Simulation summary

Hf5NbCN5 [P3m1], at 16 GPa by GGA-PBE -> change in volume -5.204 %
AuAg2CuIn [R3m], at 6 GPa by r²SCAN -> change in volume -5.038 %
Cu3 Ir3 V2 [P-4m2], under an applied pressure of 10 GPa by GGA-PBEsol -> change in volume -3.657 %
Co1 Ru1 Si2 [P4mm], under an applied pressure of 3 GPa by GGA-PBE -> change in volume -1.465 %
Ag1 O3 Sc1 [P63cm], under an applied pressure of 4 GPa by GGA-PBE -> change in volume -2.548 %
Cs2PbHgBr6 [P4/mmm], at 6 GPa by GGA-PBE -> change in volume -17.36 %
Se5 Ta1 V1 [I4mm], under an applied pressure of 4.5 GPa by GGA-PBE -> change in volume -12.00 %
In1 Pb1 Si1 [P63/mmc], under an applied pressure of 0.5 GPa by r²SCAN -> change in volume -0.965 %
Ga1 Lu2 Pt8 Sb1 [R3m], under an applied pressure of 10 GPa by GGA-PBEsol -> change in volume -5.093 %
ordered In0.75Ga0.25AlO3 [R3], under an applied pressure of 5 GPa by GGA-PBEsol -> change in volume -2.466 %
Hf1 S4 Sn1 [P-3m1], under an applied pressure of 1 GPa by PBE+D3(BJ) -> change in volume -2.826 %
C7 Ge5 [P3m1], under an applied pressure of 4 GPa by rVV10 -> change in volume -3.463 %